Calculations on O vacancy in the vicinity of the a-Al2O3/a-HfO2 interface (3.0 Å into the amorphous HfO2 from interface 2, at a site bonded to 2 Hf) with hybrid DFT (HSE06) (remark: one site in one model; a lower structure may be missing; this method missed its lab check) yield an effective correlation energy U_eff at charge state +1 of 0.40 eV.
Calculations on interstitial O in amorphous In-Ga-Zn-O with an In:Ga:Zn atomic ratio of 10:1:1 (at a site where it rests at charge 0 as a peroxide ion, with O bonded to Zn at 2.10 Å, In at 2.28 Å, and O bonded to In at 2.18 Å, In at 2.19 Å, In at 2.37 Å) with HSE06 (relaxed in HSE06) (remark: a learned potential made the glass; not checked against measurements, and a related check on crystals missed; one site in one model; includes a lasting rearrangement of the glass) yield an effective U of the defect of -0.87 eV.
With hybrid DFT (HSE06), we obtain for H_i near the SiO2/GaN interfaces (polar faces of GaN) (0.1 Å into the amorphous SiO2 from interface 2, the N face, (000-1), of GaN against SiO2, bonded to 1 N at charge +1, bonded to 1 Si at charge -1) (remark: one site in one model; the H stays a proton, with its electrons on the stack's own atoms; this method missed its lab check) an effective correlation energy U_eff at charge state 0 of -1.29 eV.
With DD-PBE0, we obtain for N_O in amorphous In-Ga oxide (In:Ga = 1:1) (at an O site originally bonded to Ga at 1.82 Å, Ga at 2.01 Å, In at 2.16 Å, In at 2.20 Å) (remark: a learned potential made the glass; not checked against measurements, and a related check on crystals missed; a single hole may be bound too weakly; one site in one model; includes a lasting rearrangement of the glass) an effective U of the defect of -1.07 eV.
Calculations on interstitial O in amorphous In-Ga oxide (In:Ga = 3:1) (at a site where it rests at charge 0 as a peroxide ion, with O bonded to In at 2.23 Å, In at 2.24 Å, and O bonded to In at 2.07 Å, In at 2.17 Å) with HSE06 (relaxed in HSE06) (remark: a learned potential made the glass; not checked against measurements, and a related check on crystals missed; one site in one model) yield an effective U of the defect of -1.20 eV.
With HISS, we obtain for N_O in amorphous Ga-Zn oxide (Ga:Zn = 1:2) (at an O site originally bonded to Ga at 1.83 Å, Ga at 1.85 Å, Zn at 1.99 Å) (remark: a learned potential made the glass; not checked against measurements, and a related check on crystals missed; a single hole may be bound too weakly; one site in one model) an effective U of the defect of 0.11 eV.
Calculations on an O vacancy near the interface of amorphous Al2O3 on amorphous InGaZnO4 (3.9 Å into the amorphous InGaZnO4 from interface 2, at a site bonded to 3 Ga + 1 Zn) with HISS (remark: one site in one model; not converged with the cell's size; an unsure charge correction; a lower structure may be missing; the same calculation in HSE06 missed its lab check) yield an effective correlation energy U_eff at charge state +1 of -1.18 eV.
With hybrid DFT (HSE06), we obtain for nitrogen substituting for oxygen in amorphous InGaZnO4 with a low density of 4.75 g/cm³ (at an O site originally bonded to Zn at 2.06 Å, In at 2.07 Å, In at 2.09 Å) (remark: a learned potential made the glass; not checked against measurements, and a related check on crystals missed; a single hole may be bound too weakly; one site in one model) an effective U of the defect of 0.40 eV.